- tetragonal ordered Sc$_{0.75}$In$_{0.25}$N (I4/mmm), at 1.5 GPa: r²SCAN change in volume -0.727 %